DFT results

A Mo interstitial in monoclinic hafnia (space group P2_1/c, no. 14) (lowest-energy structure taken separately for each charge) was studied in r2SCAN meta-GGA (remark: the supercell may bias an open shell's anisotropy; not checked against measurements), where its sensitivity of the defect formation energy to biaxial tensile strain in the (001) plane, charge state +1, electron chemical potential at the VBM equals -86 meV/% and its strain sensitivity of the charged-state formation energy at the VBM, q = +1, uniaxial tensile stress along [100], signed per unit tensile strain equals -87 meV/%.